* gas-phase dissociative ionization e⁻ + Ru(C6H6)(cod) → Ru(C6H6)⁺ + cod + 2 e⁻, cod: 1,5-cyclooctadiene: ωB97M-V//ωB97X-D3(BJ) (remark: not checked against measurements) thermochemical threshold energy at 0 K 9.63 eV
* gas-phase dissociative electron attachment e⁻ + HiPr-fmd → CH3CHNHCHNCH(CH3)2⁻ + CH3, parent molecule: N,N'-diisopropylformamidine: PBE0-D3(BJ)//ωB97X-D3(BJ) (remark: not checked against measurements) thermochemical threshold energy at 0 K 3.25 eV
* gas-phase dissociative electron attachment e⁻ + SiF3(NEtMe) → SiF3 + NEtMe⁻: B2GP-PLYP-D3(BJ)//ωB97X-D3(BJ) (remark: not checked against measurements) thermochemical threshold energy at 0 K 3.92 eV
* gas-phase dissociative ionization e⁻ + Ru(PhEt)(chd) → Ru(PhEt)⁺ + chd + 2 e⁻, PhEt: ethylbenzene, chd: 1,3-cyclohexadiene: r²SCAN-D4//ωB97X-D3(BJ) (remark: not checked against measurements) thermochemical threshold energy at 0 K 9.85 eV
* gas-phase dissociative electron attachment e⁻ + SiH2(NHMe2) → SiH2⁻ + HNMe2: r²SCAN-D4//ωB97X-D3(BJ) (remark: not checked against measurements) thermochemical threshold energy at 0 K 0.16 eV
* H-atom loss on electron ionization of gaseous CHF2CHF2 (products: CHF2CF2⁺ + H + 2 e⁻), parent molecule: 1,1,2,2-tetrafluoroethane: PBE0-D3(BJ)//ωB97X-D3(BJ) thermochemical threshold energy at 0 K 13.13 eV
* the gas-phase dissociative ionization e⁻ + HfCl4(PMe3) → HfCl3(PMe3) + Cl⁺ + 2 e⁻: ωB97M-V//ωB97X-D3(BJ) (remark: not checked against measurements) thermochemical threshold energy at 0 K 18.07 eV
* the gas-phase dissociative ionization e⁻ + Sn(OH)(acac) → Sn(acac)⁺ + OH + 2 e⁻, acac: acetylacetonato: B2GP-PLYP-D3(BJ)//ωB97X-D3(BJ) (remark: not checked against measurements) thermochemical threshold energy at 0 K 9.62 eV
* gas-phase dissociative electron attachment e⁻ + GeMeEt → GeMe + C2H5⁻: B2GP-PLYP-D3(BJ)//ωB97X-D3(BJ) (remark: not checked against measurements) thermochemical threshold energy at 0 K 2.88 eV
* gas-phase electron-impact dissociative ionization WF2Cl2 + e⁻ → Cl⁺ + WF2Cl + 2e⁻: CCSD(T)//ωB97X-D3(BJ) (remark: not checked against measurements) thermochemical threshold energy at 0 K 16.52 eV
* Cl-atom loss on electron ionization of gaseous GeCl3(O2CH) (products: GeCl2(O2CH)⁺ + Cl + 2 e⁻): B2GP-PLYP-D3(BJ)//ωB97X-D3(BJ) (remark: not checked against measurements) thermochemical threshold energy at 0 K 11.36 eV
* gas-phase DEA reaction BiF3 + e⁻ → BiF2⁻ + F: r²SCAN-D4//ωB97X-D3(BJ) (remark: not checked against measurements; a ground state's spin is unsure) thermochemical threshold energy at 0 K 2.69 eV
* the gas-phase ion-pair formation e⁻ + GaH(PH3) → Ga(PH3)⁺ + H⁻ + e⁻: ωB97M-V//ωB97X-D3(BJ) (remark: not checked against measurements) thermochemical threshold energy at 0 K 7.37 eV
* the gas-phase dissociative electron attachment e⁻ + HfPh(OMe)3 → HfPh(OMe)2 + OCH3⁻: r²SCAN-D4//ωB97X-D3(BJ) (remark: not checked against measurements) thermochemical threshold energy at 0 K 3.73 eV
* the gas-phase dissociative electron attachment e⁻ + BMe2(NCO) → BMe(NCO)⁻ + CH3: CCSD(T)//ωB97X-D3(BJ) (remark: not checked against measurements) thermochemical threshold energy at 0 K 3.69 eV
* gas-phase dissociative electron attachment e⁻ + MoCp(NO) → MoCp + NO⁻: r²SCAN-D4//ωB97X-D3(BJ) (remark: not checked against measurements; a ground state's spin is unsure) thermochemical threshold energy at 0 K 3.47 eV